* BaAg3Ga2 (P6/mmm): r2SCAN lightness (L*) 87, a* value 0.00, CIE b* 2, C* 2
* Mo14WNb (P4/mmm): r2SCAN lightness (L*) 82, a* value 0.00, CIE b* 0.00, C* 0.00
* RuPdAs (F-43m): r2SCAN lightness (L*) 75, a* value 2, CIE b* 5, C* 5
* Ga2AuLa3 (P4/mmm): r2SCAN lightness (L*) 83, a* value -5, CIE b* 5, C* 7